Calculated properties

O_i at the Σ3 (112)[1-10] STGB in CsCl-type RhAl, minimum-energy interstitial configuration, one solute per 0.87 nm²
functional: r²SCAN
remark: not checked against measurements
segregation energy referenced to an interstitial site in bulk RhAl (negative values favor segregation): -1.74 eV